## CrBi4Te7 [C2/m], -1.6% biaxial strain in the (010) plane
HSE06 results
largest single-site spin moment (m_max): 3.748 μB

## CsGdS2 [P63/mmc, no. 194]
PBEsol+SOC results
largest single-site spin moment (m_max): 6.734 μB
max. abs. orbital moment on a single atom: 0.032 μB